NaBa8Cu3(AsO4)7(SO4) (P1)
functional: r2SCAN+U
frequency of the lowest Γ-point optical mode: 29 cm^-1

Co3S4 (Fd-3m)
functional: r²SCAN
bulk elastic modulus: 107 GPa

BaDyCuTe3 (Cmcm)
functional: HSE
remark: 4f levels left out
computed direct gap Eg^dir: 1.44 eV
computed band gap with SOC: 0.91 eV

(331)-oriented half-Heusler ScRhTe surface
functional: r2SCAN+rVV10
remark: may be polar
surface energy γ: 1.5 J/m2

(103)-oriented HgBeTe2 surface (P-42c)
functional: r2SCAN+rVV10
remark: perhaps lowered by a distortion
surface energy γ: 0.4 J/m2

Co12Zn3InN3 (R3m)
functional: r²SCAN
mass per unit volume: 8.56 g/cm3
E_hull (compound itself excluded from the hull): 72 meV atom⁻¹
energy of cohesion: 4.07 eV per atom
total DOS at the Fermi energy: 0.46 per eV per atom

NiAl2O (P-4m2)
functional: r²SCAN
volume: 12 Å³/atom

Pd8Cu7In3 (Cmmm)
functional: vdW-DF-cx
mass per unit volume: 10.60 g/cm3
E_hull (compound itself excluded from the hull): 42 meV atom⁻¹
total DOS at the Fermi energy: 0.27 per eV per atom

NaRh2Au2In7 (Cmm2)
functional: r²SCAN
ΔHf: -0.3 eV per atom

Be2Au4O5(OH)3F3 (P21/m)
functional: HSE
computed band gap: 3.0 eV

half-Heusler lithium zinc antimonide
functional: r²SCAN
volume: 20 Å³/atom

Zr3Al2 (P42/mnm)
functional: r²SCAN
bulk elastic modulus: 111 GPa

Li2Ca2MgSn2Te6 (R3m)
functional: r²SCAN
shear modulus: 23 GPa
Young's modulus: 59 GPa

Cs2TiTeS2 (Cmcm)
functional: an optimally tuned hybrid (PBE-based)
tuned short-range Hartree–Fock exchange fraction: 32.4 %
spatial spread of the Wannier orbital on which the hybrid functional is tuned: 3.75 Å²

Mg5ZnO6 (C2/m)
functional: HSE
computed direct gap Eg^dir: 5.94 eV

(151)-oriented Pd5Au4Sn surface (Cmmm)
functional: GGA-PBEsol
E_vac − EF: 5.2 eV